Calculated properties

An F atom (bonded to Xe) of intact adsorbed XeF2 on fluorinated monoclinic HfO2(-111), with 18.3 F per nm² (coverage 0.76 per nm²) was studied in PBEsol ΔSCF on r2SCAN+rVV10 geometries (remark: not checked against measurements; the surface is metastable, as it has a lower form; a bond of the surface opens; less sure, as electrons probably drifted into a level that the hole pulls down), where its core-level F 1s binding-energy shift (relative to F bonded to Xe in gaseous XeF2) equals 0.73 eV.
Within RPBE ΔSCF on r2SCAN+rVV10 geometries, an F atom (bonded to C; one of 5 alike) of intact adsorbed hexafluoroacetylacetone (enol) on W(110) (clean surface) (at a coverage of 0.88/nm²) (remark: not checked against measurements) is found to have a core-level F 1s binding-energy shift (relative to F bonded to C in gaseous Hhfac, a weighted mean over 6 such atoms, after adding the adsorbate-free surface's work function) of -2.20 eV.
Within RPBE ΔSCF on r2SCAN+rVV10 geometries, an F atom (bonded to C; F-C 1.34 Å; one of 2 alike) of intact adsorbed hexafluorobutadiene on Al(111) (clean surface) (at a coverage of 0.91/nm²) (remark: not checked against measurements; at best metastable, as a reacted form is lower) is found to have a core-level F 1s binding-energy shift (relative to F bonded to C in gaseous C4F6, F-C 1.35 Å, after adding the adsorbate-free surface's work function) of -2.74 eV.
An F atom (bonded to C; one of 6 alike) of intact adsorbed hexafluoroacetylacetone (enol) on clean Si<sub>0.5</sub>Ge<sub>0.5</sub>(100)-p(2×2) with buckled dimers (at a coverage of 0.82/nm²) was studied in HSE06 ΔSCF on r2SCAN+rVV10 geometries (remark: not checked against measurements; one random arrangement of the alloy), where its core-level F 1s binding-energy shift (relative to F bonded to C in gaseous Hhfac, a mean over 6 such atoms) equals -1.60 eV.
Within HSE06 ΔSCF on r2SCAN+rVV10 geometries, an F atom (bonded to Si of the surface; one of 3 alike) of reacted ClF3 (split into Cl (on Si) and 3 × F (on Si)) on H–Si(110) (one Si–H bond per top-layer atom) (at a coverage of 0.80/nm²) (remark: not checked against measurements; other products may be lower) is found to have a core-level F 1s binding-energy shift (relative to F bonded to Cl in gaseous ClF3, a mean over 3 such atoms) of -1.96 eV.
An F atom (in F3S; bonded to S) of reacted SF4 (split into F3S (on O and Zr) and F (on Zr)) on pristine (-111) facet of m-ZrO<sub>2</sub> (at a coverage of 0.75/nm²) was studied in r2SCAN ΔSCF on r2SCAN+rVV10 geometries (remark: not checked against measurements; other products may be lower), where its core-level F 1s binding-energy shift (relative to F bonded to S in gaseous SF4, a mean over 4 such atoms) equals -1.24 eV, its initial-state part of the F 1s shift (relative to F bonded to S in gaseous SF4, a mean over 4 such atoms) equals 0.52 eV and its final-state (screening) part of the F 1s shift (relative to F bonded to S in gaseous SF4, a mean over 4 such atoms) equals -1.76 eV.